Calculated properties

Within r2SCAN+rVV10, Sc-doped monoclinic HfO2 (P21/c) with Sc on 12.5% of cation sites and charge-compensating vacancies on 3.12% of O sites (clamped to the polar phase's (001) plane at -2% biaxial strain, in its own lowest orientation, one quasi-random Hf28Sc4O62 cell) is found to have a mean Born effective charge of Sc of 3.88 e, a mean Born effective charge of Hf of 5.08 e and a mean Born effective charge of O of -2.55 e.

Within r2SCAN+rVV10, polar o-phase HfO2 (Pca2_1) doped with Sc on 6.25% of cation sites, with 1.56% of the O sites vacant for charge compensation and a further 3.12% vacant uncompensated (stress-free, one quasi-random Hf30Sc2O61 cell) is found to have a mean Born effective charge of Sc of 4.03 e, a mean Born effective charge of Hf of 5.09 e and a mean Born effective charge of O of -2.63 e.

Sc-doped monoclinic Hf0.5Zr0.5O2 (P21/c) with Sc on 6.25% of cation sites and charge-compensating vacancies on 1.56% of O sites (clamped to the polar phase's (001) plane at -2% biaxial strain, in its own lowest orientation, one quasi-random Hf15Zr15Sc2O63 cell) was studied in r2SCAN+rVV10, where its mean Born effective charge of Sc equals 3.90 e, its mean Born effective charge of Hf equals 5.15 e, its mean Born effective charge of Zr equals 5.25 e and its mean Born effective charge of O equals -2.60 e.

polar orthorhombic (Pca21) HfO2 with Sc on 6.25% of the cation sites and compensating vacancies on 1.56% of the O sites ((111) film at -1% biaxial strain, one quasi-random Hf30Sc2O63 cell) was studied in r2SCAN+rVV10, where its mean Born effective charge of Sc equals 3.90 e, its mean Born effective charge of Hf equals 5.18 e and its mean Born effective charge of O equals -2.59 e.